DFT results

| Formula | Symmetry | Case | Method | Remark | Result |
|---|---|---|---|---|---|
| β-ZrF4(100) | - | reaction Zr* + 4 F* + 2 SiCl4(g) → Zr vacancy + ZrF2Cl2(g) + 2 SiFCl3(g) at a top Zr atom (originally bonded to 6 F), 1.54 nm² cell | HSE06-D3(BJ)//r2SCAN+rVV10 | r2SCAN+rVV10 missed its lab check on which materials etch | overall reaction energy per atom removed 2.52 eV |
| low quartz (SiO2) | - | arsenic–phosphorus complex (AsSi–PSi), charge -1, spin 1/2, about C1 symmetry, nucleus: O with 1 Si at 1.58 Å and 1 As at 2.07 Å, 2.07 Å from the atom with the most spin | HSE06 | this charge is never the stable one | isotropic ¹⁷O hyperfine coupling a -1.05 MHz; axial ¹⁷O hyperfine coupling b (A∥ = a + 2b) -9.41 MHz; net spin on the atom (in its Voronoi cell) 0.054 electrons; net p spin on the atom (in its PAW sphere) 0.037 electrons |
| *Ru(CH2CHCH2)2 + *H → *Ru(CH2CHCH2) + *CH3CHCH2 on Ru(0001) | - | - | optB88-vdW//rev-vdW-DF2 | this method puts whole depositions too far uphill | reaction energy (each species adsorbed separately) 0.08 eV |
| an extra Cu atom in amorphous MgSiO3 | - | Fermi level at mid-gap | r2SCAN+rVV10 on r2SCAN geometries | not checked against measurements; a learned potential made the glass | most stable charge state 1 e |
| amorphous InGaZnO_x (In/Ga/Zn molar ratio 3/2/1) | - | O atom (neighbours Zn at 1.96 Å (which has 4 O), In at 1.99 Å (4 O), In at 2.07 Å (5 O)), defect-free quenched configuration #2 | LAK ΔSCF on r2SCAN geometries | not checked against measurements; a learned potential made the glass | core-level O 1s binding-energy shift (relative to its element's mean in the defect-free film) 0.06 eV |
| amorphous Ga-Zn oxide (Ga:Zn = 5:1) | - | Ga atom (bonded to 5 O; 3.37 Å from the defect) at interstitial H (charge -1; as a hydroxyl; nearest metals Ga at 2.4 Å, Ga at 2.4 Å, Zn at 2.9 Å, Ga at 2.9 Å and Ga at 3.3 Å) | LAK on r2SCAN geometries | such values missed their lab check; a learned potential made the glass; metals trap two of the electrons, and in HSE06 such forms are almost never as stable as charge +1; the sign means little, as η is near 1 | quadrupole coupling C_Q of ⁷¹Ga 21.8 MHz |
| an adatom of H on free-standing monolayer GeS (puckered) | - | - | HSE06 | such values missed their lab check | transition level above valence band (+1/-1) 1.44 eV; transition level below conduction band (+1/-1) 1.02 eV; transition level relative to the vacuum level (+1/-1) -4.16 eV |
| *CH3CCH → *CH3CC + *H on theta-CuAl2(001) (Al-terminated) | - | - | harmonic transition-state theory on rev-vdW-DF2 | this method missed its lab check on barriers | log10 of the forward rate constant in s⁻¹ (200 °C) -1.5; log10 of the forward rate constant in s⁻¹ (300 °C) 1.1; log10 of the forward rate constant in s⁻¹ (400 °C) 3.0; log10 of the reaction probability per collision from the gas (300 °C) 0.0 |
| dissociative attachment of a free electron to IrCl(PF3) (gas phase, products Ir(PF3)⁻ and Cl) | - | - | ωB97M-V//ωB97X-D3(BJ) | not checked against measurements; unsure, as CCSD(T) disagrees; includes a large, rough spin-orbit shift; a ground state's spin is unsure | thermochemical threshold energy at 0 K 2.50 eV |
| reaction cyclo[CH2CH2CHCHCH]* → CpH* + H* on Si-terminated C54-TiSi2(111) | - | - | r2SCAN+rVV10//rev-vdW-DF2 | not checked against measurements | reaction energy (each species adsorbed separately) 0.28 eV |
| MgSiO3 (amorphous) | - | reaction Si-O + H2O → Si-OH + H-O of one molecule with one Si-O bond, local environment of one typical 1.62 Å bond: 4 O around the attacked Si, 1 Si and 2 Mg around the leaving O, whose remaining bonds make 98° and 130° with that bond | r2SCAN+rVV10 | this method missed its lab check on reaction energies; a learned potential made the glass; other bonds change too; the search is unsure in glasses with a metal; the attacked bond doesn't fully break | reaction energy (from the free gas and the empty glass, negative if favourable) 0.32 eV |
| neutral He atom interacting with a neutral Ca atom in vacuum | - | classical trajectories on the repulsive branch of the lowest potential curve found, Ca impinging on stationary He, laboratory impact energy | scalar-relativistic r2SCAN | not checked against measurements | nuclear stopping cross section (at 1101 eV) 239 eV Å²; nuclear stopping cross section (at 3304 eV) 319 eV Å²; nuclear stopping cross section (at 11013 eV) 376 eV Å²; nuclear stopping cross section (at 33039 eV) 338 eV Å² |
| a free-standing (111) film of 5 cation layers cut from polar orthorhombic (Pca21) HfO2 | - | polar axis c, with 1 × (O replaced by N on the positive face and O replaced by F on the negative face) per 45 Å² cell | r2SCAN+rVV10 | not checked against measurements | polar displacement in the film's middle as a share of the bulk's (along the bulk's direction) 101 %; polar displacement of the cations relative to the anions in the film's middle (in-plane magnitude) 0.227 Å; polar displacement of the cations relative to the anions in the film's middle (toward the positive face) 0.182 Å |
| monoclinic ZrO2 | - | silicon on the zirconium site (SiZr) | r²SCAN | - | distance from the Si atom to its nearest neighbour, O (charge 0) 1.65 Å; displacement of the Si atom from the lattice site (charge 0) 0.54 Å; distance from the Si atom to its nearest neighbour, O (charge -1) 1.68 Å; displacement of the Si atom from the lattice site (charge -1) 0.59 Å; distance from the Si atom to its nearest neighbour, O (charge -2) 1.76 Å; displacement of the Si atom from the lattice site (charge -2) 0.49 Å |
| cubic CoSi | P2_13, No. 198 | titanium on the silicon site (TiSi) | GGA-PBEsol | not checked against measurements | formation energy relative to that of Ti's most stable site (extreme Co-rich limit, where a native defect costs no energy) 0.00 eV; formation energy relative to that of Ti's most stable site (extreme Si-rich limit, where a native defect costs no energy) 0.42 eV; formation energy relative to that of Ti's most stable site (chemical potentials midway between their two extremes) 0.00 eV |
| interstitial H in a non-crystalline In-Ga-Zn mixed oxide (In:Ga:Zn = 4:1:1 by moles of metal) | - | number of atoms: 174, sample index: 2 | HISS + transition-state theory with r2SCAN prefactors | a learned potential made the glass; the activation energy is too high, to judge by measurements; the highest saddle's energy is only estimated | activation energy of the defect's diffusivity (charge +1, 100 to 400 °C) 1.39 eV; log10 of the diffusivity's Arrhenius prefactor in cm²/s (charge +1, 100 to 400 °C) -1.8 |
| InSb-I | - | molybdenum on the indium site (MoIn) | HSE06 | an unsure finite-size correction; spin-orbit coupling matters here, and is left out; less sure for a partly filled d or f shell; this method missed its lab check | transition level above valence band (+1/0) 0.32 eV; transition level below conduction band (+1/0) 0.04 eV |
| the gas-phase ion-pair formation e⁻ + RuMeCl3 → RuCl3⁻ + CH3⁺ + e⁻ | - | - | r2SCAN-D4//ωB97X-D3(BJ) | not checked against measurements; a ground state's spin is unsure | thermochemical threshold energy at 0 K 8.70 eV |
| Al(111) (clean surface) | - | F atom (bonded to Al of the surface) of reacted CF2 (split into CF (on Al) and F (on Al)), surface concentration Γ = 0.91 nm⁻² | r2SCAN ΔSCF on r2SCAN+rVV10 geometries | not checked against measurements; other products may be lower | core-level F 1s binding-energy shift (relative to F bonded to C in gaseous CF2, after adding the adsorbate-free surface's work function) -7.63 eV; initial-state part of the F 1s shift (relative to F bonded to C in gaseous CF2, after adding the adsorbate-free surface's work function) -4.32 eV; final-state (screening) part of the F 1s shift (relative to F bonded to C in gaseous CF2, after adding the adsorbate-free surface's work function) -3.31 eV |
| gas-phase dissociative ionization e⁻ + MgCp(NCO) → MgCp + NCO⁺ + 2 e⁻ | - | - | ωB97M-V//ωB97X-D3(BJ) | not checked against measurements | thermochemical threshold energy at 0 K 16.59 eV |
| gas-phase dissociation AlMe(NEt2) → Al(NEt2) + CH3 | - | - | ωB97M-V//ωB97X-D3(BJ) | not checked against measurements | bond dissociation energy at 0 K 1.54 eV |
| Br in place of one Si atom 2.7 Å below the Si-terminated hexagonal MoSi2(10-11) surface | - | - | rev-vdW-DF2 | metastable, as a structure with a displaced host atom lies lower | height of Br above the clean surface's top atoms -2.49 Å; displacement of Br from the lattice site 0.24 Å; distance from Br to the nearest Mo 2.53 Å; distance from Br to the nearest Si 2.80 Å; Bader charge of Br -0.52 e; largest displacement of a host atom 0.62 Å |
| dissociation of SiCl3OC(CH3)(CHC(CH3)(O))* into SiCl2OC(CH3)(CHC(CH3)(O))* and Cl* on Si-terminated RhSi(011) (MnP structure, b < a < c setting) | - | - | r2SCAN+rVV10//rev-vdW-DF2 | the same calculation in rev-vdW-DF2 missed its lab check; a lower, chelated state may have been missed | activation barrier from the adsorbed reactant 0.94 eV |
| yttrium- and scandium-doped Pca2_1 HfO2 with the two dopants on 6.25% and 6.25% of the cation sites respectively and 3.12% of the O sites vacant for charge compensation | - | fully relaxed, one Hf28Y2Sc2O62 SQS, uniform shift-across (SA) switching path through Pbcm, O passing through the cation planes | r2SCAN+rVV10 | this method missed its lab check; real films switch at far lower fields | intrinsic coercive field from the path's steepest slope (forward) 20.3 MV/cm; intrinsic coercive field from the path's steepest slope (backward) 21.2 MV/cm |